Simulation summary

AlCuIrTi (F-43m) was studied in LDA (remark: doubtful: it includes the strain energy of another functional's geometry), where its E_f equals -0.64 eV per atom.
Within BEEF-vdW, IrCo2Mo2Si4 (Cm) (remark: doubtful: it includes the strain energy of another functional's geometry) is found to have an E_f of -0.27 eV per atom.
Zn2GeSiAs4 (I-4) was studied in MS1, where its E_f equals -0.18 eV per atom.
Pd2HfSi2 (I4/mmm) was studied in HSE06 (remark: doubtful: it includes the strain energy of another functional's geometry), where its E_f equals -0.82 eV per atom.
Within r2SCAN, Al2GaRhSc3Ge2 (Amm2) is found to have an E_f of -0.92 eV per atom.
CuNi2Ti (Pmmn) was studied in r²SCAN+rVV10, where its E_f equals -0.33 eV per atom.
Within SevenNet-l3i5 (machine-learned potential), NbHf2C3 (P-3m1) is found to have an E_f of -0.87 eV per atom.
GaCuSc (Pnma) was studied in LAK (remark: doubtful: it includes the strain energy of another functional's geometry), where its E_f equals -0.51 eV per atom.
Cu2MoWO7 (P-1) was studied in PBEsol, where its E_f equals -1.58 eV per atom.
AlRhIrMg (F-43m) was studied in vdW-DF2, where its E_f equals -0.85 eV per atom.
Within r2SCAN, CrBaO4 (Cmcm) is found to have an E_f of -2.49 eV per atom. In the lab, CrBaO4 (Pnma) shows a formation enthalpy of -1428 kJ/mol, or -2.4667 eV/atom (298 K).
Mo2V3NbSi4 (Amm2) was studied in HSE06, where its E_f equals -0.53 eV per atom.
PtCoIr2Ge4Si4 (P2/m) was studied in r2SCAN, where its E_f equals -0.30 eV per atom.
Within PBEsol, Y2S3 (Pnma) is found to have an E_f of -2.19 eV per atom. Experiment gives Y2S3 (P21/m) a formation enthalpy of -1180 kJ/mol, or -2.446 eV/atom (298 K).
Within MACE-MPA-0 (machine-learned potential), Li3PS2O2 (Fmm2) (remark: doubtful: it relaxed to a cell whose proportions differ from the given one's by over 8%) is found to have an E_f of -1.63 eV per atom.
Within r2SCAN, Ba3P2O2Se6 (P-3m1) is found to have an E_f of -1.72 eV per atom.
Within PET-OMat-S (machine-learned potential), NiPt6Mn2 (Fmmm) (remark: not the ground state) is found to have an E_f of -0.28 eV per atom.
ScCu5 (F-43m) was studied in HSE06 (remark: doubtful: it includes the strain energy of another functional's geometry), where its E_f equals -0.14 eV per atom.
Within SevenNet-0 (machine-learned potential), MgNi4P2 (R-3m) is found to have an E_f of -0.53 eV per atom.
Within PBEsol, Mo2W2TaSi10 (I4/mmm) is found to have an E_f of -0.52 eV per atom.
InCdLiSe3 (Cm) was studied in rMS-RPBEl (remark: doubtful: it includes the strain energy of another functional's geometry), where its E_f equals -0.75 eV per atom.
Within PBEsol, Pb2STe (R3m) is found to have an E_f of -0.38 eV per atom.
Within r2SCAN, CrCoP2 (P21/m) is found to have an E_f of -0.48 eV per atom.
LaGaSbBi (C2221) was studied in LDA (remark: doubtful: it includes the strain energy of another functional's geometry), where its E_f equals -0.66 eV per atom.
Within HSE06, CrSi (P4/nmm) (remark: doubtful: it includes the strain energy of another functional's geometry) is found to have an E_f of 0.20 eV per atom. Experiment gives CrSi (P213) a formation enthalpy of -13.1 kcal/mol (298 K).
V2PdTe6 (C2/m) was studied in rVV10, where its E_f equals -0.25 eV per atom.
CoLaGeN (P4/nmm) was studied in r2SCAN, where its E_f equals -0.87 eV per atom.
Within TPSS, PtRh2IrCa4Si4 (Pm) (remark: doubtful: it includes the strain energy of another functional's geometry) is found to have an E_f of -0.81 eV per atom.
CuPt2NiAl4 (Pmmm) was studied in MS-B86bl, where its E_f equals -0.76 eV per atom.
Ag2Rh4Sc2B (I4/mmm) was studied in r2SCAN, where its E_f equals -0.61 eV per atom.
Within LDA, Ga2Ni2Sr (I4/mmm) (remark: doubtful: it includes the strain energy of another functional's geometry) is found to have an E_f of -0.40 eV per atom.
Within r2SCAN, IrNb3Ru6Cu6 (P3m1) is found to have an E_f of -0.03 eV per atom.